First-principles data

reduced-density amorphous InGaZnO4 (ρ = 4.75 g cm⁻³), In atom (bonded to 5 O at 2.07 to 2.23 Å), no defects, quench #2 | HSE06 on r2SCAN geometries (remark: such values missed their lab check, which had only other elements; a learned potential made the glass; the sign means little, as η is near 1) | ¹¹⁵In quadrupolar coupling constant C_Q 209 MHz
amorphous indium gallium zinc oxide with an atomic ratio of In:Ga:Zn = 5:1:6, In atom (bonded to 6 O; 3.92 Å from the defect) at an O vacancy (charge 0; the missing O was bonded to 1 In and 3 Zn; nearest metals In at 1.5 Å, Zn at 1.5 Å, Zn at 2.4 Å, Zn at 2.9 Å and In at 3.5 Å) | HSE06 on r2SCAN geometries (remark: such values missed their lab check, which had only other elements; a learned potential made the glass; it may ionize in a larger cell; the sign means little, as η is near 1) | ¹¹⁵In quadrupolar coupling constant C_Q -199 MHz
amorphous indium gallium zinc oxide with an atomic ratio of In:Ga:Zn = 10:1:1, In atom (bonded to 6 O; 3.82 Å from the defect) at interstitial H (charge +1; as a hydroxyl; nearest metals Zn at 2.2 Å, In at 2.5 Å, In at 2.6 Å, In at 2.7 Å and In at 2.9 Å) | LAK on r2SCAN geometries (remark: such values missed their lab check, which had only other elements; a learned potential made the glass) | ¹¹⁵In quadrupolar coupling constant C_Q -236 MHz
amorphous indium gallium zinc oxide with an atomic ratio of In:Ga:Zn = 2:2:1, In atom (bonded to 6 O; to 5 O without the defect; 2.64 Å from the defect) at interstitial H (charge -1; as a hydroxyl; nearest metals Ga at 2.4 Å, In at 2.6 Å, In at 2.6 Å, In at 2.6 Å and In at 2.9 Å) | LAK on r2SCAN geometries (remark: such values missed their lab check, which had only other elements; a learned potential made the glass; it may ionize in a larger cell; metals trap two of the electrons, and in HSE06 such forms are almost never as stable as charge +1) | ¹¹⁵In quadrupolar coupling constant C_Q 193 MHz